First-principles data

## tetragonal CrGeWO6 [#102]
r2SCAN+U results
highest spin moment in any atom-centred sphere: 2.41 μB
mean spin splitting ⟨ΔE_s⟩ of the filled bands (topmost 1 eV): 0.044 eV
avg. spin splitting (CBM to CBM + 1 eV): 0.034 eV
energy change from the most favourable altermagnetic order to the most favourable competing order: 5.7 meV per magnetic atom

## monoclinic Fr2Gd4Cu4S9 (francium gadolinium copper sulfide) [#12]
r²SCAN results
highest spin moment in any atom-centred sphere: 6.96 μB

## LaMnAl4 [Pmma]
r²SCAN results
highest spin moment in any atom-centred sphere: 2.42 μB

## tetragonal RuK3O4F [#140]
r²SCAN results
highest spin moment in any atom-centred sphere: 0.80 μB

## SrCrIrP2 [I-4m2]
r²SCAN results
highest spin moment in any atom-centred sphere: 2.42 μB

## rhombohedral Ti4GeTe8 [#160]
r2SCAN+rVV10 results
highest spin moment in any atom-centred sphere: 0.81 μB
energy change from the most favourable altermagnetic order to the most favourable competing order: -43 meV per magnetic atom

## Sc5ZrIn6 [Immm]
r²SCAN results
highest spin moment in any atom-centred sphere: 0.66 μB

## monoclinic KNi2(SeO4)2(OH)·H2O [#8]
r2SCAN+U results
highest spin moment in any atom-centred sphere: 1.71 μB
energy change from the most favourable altermagnetic order to the most favourable competing order: -1.5 meV per magnetic atom

## rhombohedral rubidium hexafluoroiridate(V) [#166]
r²SCAN results
highest spin moment in any atom-centred sphere: 0.91 μB

## tetragonal intermetallic Ti2FePd [#123]
r²SCAN results
highest spin moment in any atom-centred sphere: 1.94 μB

## tetragonal Ti2Sr2SbAsOF2 [#107]
r²SCAN results
highest spin moment in any atom-centred sphere: 0.48 μB

## monoclinic SrCoF5 (strontium cobalt fluoride) [#15]
r2SCAN+U results
highest spin moment in any atom-centred sphere: 3.10 μB
mean spin splitting ⟨ΔE_s⟩ of the filled bands (topmost 1 eV): 0.019 eV
avg. spin splitting (CBM to CBM + 1 eV): 0.014 eV
energy change from the most favourable altermagnetic order to the most favourable competing order: 0.0 meV per magnetic atom

## orthorhombic intermetallic TaFeNiPt [#47]
r²SCAN results
highest spin moment in any atom-centred sphere: 2.41 μB

## rhombohedral Cu2MgO4 (copper magnesium oxide) [#160]
r²SCAN results
highest spin moment in any atom-centred sphere: 0.88 μB

## Zr2FeRu [Fm-3m]
r²SCAN results
highest spin moment in any atom-centred sphere: 1.50 μB

## orthorhombic Y2Fe3Ge5 (yttrium iron germanide) [#72]
r²SCAN results
highest spin moment in any atom-centred sphere: 2.47 μB
energy change from the most favourable altermagnetic order to the most favourable competing order: -103 meV per magnetic atom